First-principles data

BaTa7O9 (P4/mmm) was studied in hybrid DFT (HSE06), where its volume per atom equals 12.8 Å3/atom.
Y2SrS3 (P-3m1) (P-3m1-type order, 17% pairs of dissimilar atoms) was studied in WC, where its calculated band gap equals 0.00 eV.
MgYAsO (P4/nmm) was studied in DSH, where its calculated minimum direct band gap equals 1.953 eV.
Within DFT (r2SCAN), MoCl3 (Pm-3m) (under an applied pressure of 1.5 GPa) (remark: doubtful: two programs disagree under PBEsol) is found to have a R at 589 nm of 34.28 % and a k at 589 nm of 0.431.
Within hybrid DFT (HSE06), TaNi2ScO6 (R3) is found to have a volume per atom of 10.8 Å3/atom.
Nb7Hf2C6 (P1) was studied in DFT (r2SCAN), where its volume per atom equals 13.3 Å3/atom.
Within vdW-DF, Ni7Pd2Fe2Mn (Pmm2) (+3% biaxial strain parallel to (001), zero out-of-plane strain) is found to have an electronic density of states near the Fermi level (within about 0.4 eV) of 0.835 states/eV per atom, a near-EF spin polarization of -51.27 % and a maximum local spin moment of 3.578 μB.
Within DFT (r2SCAN), HgCd4O5 (C2/m) (+1.2% biaxial strain parallel to (001)) is found to have a cell length a of 11.30 angstrom, a length of lattice vector b of 3.402 angstrom, a cell parameter along the c axis of 8.202 angstrom, a ρ_calc of 8.924 g/cm3, an average nearest-neighbor distance ⟨dNN⟩ of 2.344 angstrom and a shortest center-to-vertex distance in the Hg coordination polyhedron of 2.377 angstrom.
Nb8Ta3AlMo4 (Pm-3m) was studied in DFT (r2SCAN), where its electronic density of states near the Fermi level (within about 0.4 eV) equals 0.873 states/eV per atom.
Within DFT (PBEsol), HgMg2S2Te (Cm) (remark: doubtful) is found to have a hole effective mass mh* harmonically averaged over directions of 0.684 m0.
Within PBEsol+SOC, NpF3 (P63/m) is found to have a maximum local spin moment of 3.638 μB and a maximum absolute site-resolved orbital moment m_orb of 4.318 μB.
Within optB86b-vdW+U, AgGdOSe (P4/nmm) is found to have a magnetization M of 1.75 μB/atom.
SnCdO3 (R-3c) (+2% biaxial strain parallel to (0001)) was studied in DFT (PBEsol), where its median energy of optical transitions equals 6.551 eV and its mean in-plane stress σ∥ (positive = tensile) equals 6.519 GPa.
Sn2Ga5 (C2/m) was studied in DFT (PBEsol), where its ρ_calc equals 6.771 g/cm3, its average nearest-neighbor distance ⟨dNN⟩ equals 2.811 angstrom, its cell length a equals 8.810 angstrom, its length of lattice vector b equals 4.996 angstrom, its cell parameter along the c axis equals 6.650 angstrom and its β (conventional cell) equals 100.9 °.
Within HSE12s, wollastonite-type CaGeO3 is found to have a calculated band gap of 5.72 eV.
Within DFT (PBEsol), Cu2SiSe3 (Cc) (+4.5% biaxial strain parallel to (100)) is found to have a median energy of optical transitions of 2.150 eV, a strain energy of 33.88 meV/atom and a mean in-plane stress σ∥ (positive = tensile) of 5.613 GPa.
CrBaS2 (P4/nmm) (moments aligned ↑↑↓↓) was studied in mBEEF, where its magnetization M equals 0.00 μB/atom.
Within PBEsol+D3(BJ), MgCa2O3 (P-3m1) is found to have a min. optical phonon freq. at Γ (imag. as negative) of 175.4 cm⁻¹.
Within LAK, NbSe (P4/nmm) is found to have an electronic density of states near the Fermi level (within about 0.2 eV) of 0.787 states/eV per atom.
Within TM, Mo2TaN3 (R32) is found to have a volume per atom of 10.3 Å3/atom.
Within DFT (PBEsol), Rb2K2TeSe (Imma) (remark: doubtful) is found to have a hole effective mass mh* harmonically averaged over directions of 3.725 m0.
PdTe5 (Cmmm) was studied in AM05 (remark: doubtful: it includes the strain energy of another functional's geometry), where its formation energy per atom equals -0.14 eV per atom.
PdPtGe (P63mc) was studied in TM (remark: doubtful: it includes the strain energy of another functional's geometry), where its formation energy per atom equals -0.47 eV per atom.
Within mBJ, Cd5S4Se (I4/m) (uniaxial strain ε = -2% along [001]) is found to have a median energy of optical transitions of 5.574 eV.